Sc2ZrZn in P4/mmm, No. 123 was studied in PBEsol, where its D(E) averaged from about 0.4 eV below to about 0.4 eV above E_F equals 1.016 states/eV per atom.

CaYRhGa in Amm2, No. 38 was studied in HSE06, where its D(E) averaged from about 0.4 eV below to about 0.4 eV above E_F equals 0.572 states/eV per atom.